Simulation summary

Compound & Space group & Method & Compression modulus [GPa] \\
\hline
Cs$_{2}$In$_{2}$Sb$_{2}$I & Immm, no. 71 & r2SCAN+rVV10 & 16 \\